LDA run on rhombohedral BiSbSe2Te (R3m) finished: E_form = -0.20 eV per atom
rSCAN run on trigonal Sn3Rb2CsBr9 (P-3m1) (remark: doubtful: it includes the strain energy of another functional's geometry) finished: E_form = -1.41 eV per atom
SevenNet-l3i5 (machine-learned potential) run on orthorhombic SnNiRuSi (Pmn21) finished: E_form = -0.39 eV per atom
MACE-MPA-0+D3(BJ) (machine-learned potential) run on Ca2TiSnO6 (P4/mmm) finished: E_form = -2.82 eV per atom
SevenNet-0 (machine-learned potential) run on BeZnO2 (I-42d) finished: E_form = -2.10 eV per atom
PBEsol+D3(BJ) run on monoclinic BiSbSeTe2 (P2/m), 2D slab, 1 layer (remark: doubtful: it includes the strain energy of another functional's geometry) finished: E_form = -0.10 eV per atom
PET-OMat-S+D3(BJ) (machine-learned potential) run on orthorhombic MoWSe3Te (Pmn21) finished: E_form = -0.50 eV per atom
PBEsol run on TiNiSi (F-43m) (remark: doubtful: it includes the strain energy of another functional's geometry) finished: E_form = -0.81 eV per atom
PET-OMat-S (machine-learned potential) run on orthorhombic Zn5S3SeTe (Imm2) finished: E_form = -0.70 eV per atom
r²SCAN run on monoclinic TiGe2O6 (C2) finished: E_form = -2.27 eV per atom
MACE-MPA-0 (machine-learned potential) run on orthorhombic RuOCl2 (Immm) (remark: doubtful: it includes the strain energy of another functional's geometry) finished: E_form = -0.88 eV per atom
PBE run on monoclinic NiCo3GeSi3 (Pm) (remark: doubtful: it includes the strain energy of another functional's geometry) finished: E_form = -0.43 eV per atom
PBE+D3(BJ) run on hexagonal HfSTe (P63mc) finished: E_form = -1.09 eV per atom
PBEsol run on monoclinic InSn4Sb3Se10 (Pm) finished: E_form = -0.33 eV per atom
rev-vdW-DF2 run on rhombohedral Al4C3 (R-3m) (remark: doubtful: it includes the strain energy of another functional's geometry) finished: E_form = -0.20 eV per atom [experimental value: formation enthalpy = -51.6 kcal/mol (298 K)]
PBEsol run on monoclinic Nb3TaAsP3 (Cm) finished: E_form = -0.99 eV per atom